- NbIr$_{2}$Co (Ama2): r2SCAN bulk modulus 308 GPa
- Sr$_{2}$IrPtGa$_{4}$ (Amm2), biaxially strained by -1.5% in the (001) plane: r2SCAN unit-cell parameter a 7.273 Å, b-axis length 4.097 Å, lattice parameter c 11.41 Å, density 8.219 g/cm3, average nearest-neighbor distance 2.684 Å, distance from iridium to the closest atom in its first coordination shell 2.534 Å
- Cd$_{4}$TaNbO$_{9}$ (P3c1): PET-OMat-S (machine-learned potential) softest optical mode frequency at q = 0 (negative if unstable) 42.57 cm⁻¹
- Al$_{6}$NP$_{4}$As (P3m1), at 2 GPa: M06-SX theoretical band gap E$_{g}$ 1.2 eV
- VMoB$_{2}$ (Cc): r2SCAN formation energy per atom -0.7 eV per atom
- CoRhAg$_{14}$ (Cmmm): HSE12s density of states N(E) averaged over approximately E$_{F}$ ± 0.4 eV 0.272 states/eV per atom, near-E$_{F}$ spin polarization -1.79 %, maximum local spin moment 2.052 μ_B
- Cu8AgAu (P2/m): r2SCAN density of states N(E) averaged over approximately E$_{F}$ ± 0.2 eV 0.273 states/eV per atom, Voigt–Reuss–Hill shear modulus 46.27 GPa, modulus of elasticity (Hill average) 125.8 GPa, Poisson's ratio (Voigt–Reuss–Hill average) 0.360, polycrystalline P-wave velocity 4.493 km s⁻¹, speed of sound (shear waves, polycrystal) 2.102 km s⁻¹
- Ba$_{2}$BiAsO$_{6}$ (R$\bar{3}$), using the Ba$_{2}$BiSbO$_{6}$ cell parameters: PBEsol theoretical band gap E$_{g}$ 1.4 eV
- GaAl3P3As (R3m), on the lattice of GaAl3P3Sb: PBEsol elastic stiffness coefficient c$_{13}$ 25.88 GPa, elastic stiffness coefficient c$_{33}$ 136.0 GPa, elastic stiffness coefficient c$_{44}$ 39.53 GPa, Poisson's ratio (Voigt–Reuss–Hill average) 0.214, polycrystalline P-wave velocity 6.395 km s⁻¹, speed of sound (shear waves, polycrystal) 3.859 km s⁻¹
- K3Rb3H4F2 (C2): SevenNet-0 (machine-learned potential) formation energy per atom -1.0 eV per atom
- Mo$_{3}$Au$_{2}$ (I4/mmm): PET-MAD-S 1.6 (machine-learned potential) Voigt–Reuss–Hill shear modulus 58.98 GPa, modulus of elasticity (Hill average) 159.1 GPa, elastic stiffness coefficient c$_{11}$ 236.6 GPa, elastic stiffness coefficient c$_{12}$ 152.6 GPa, elastic stiffness coefficient c$_{13}$ 150.7 GPa, elastic stiffness coefficient c$_{33}$ 202.0 GPa
- C$_{16}$Co$_{2}$F$_{24}$Se$_{8}$ (P$\bar{1}$): rVV10 formation energy per atom -1.0 eV per atom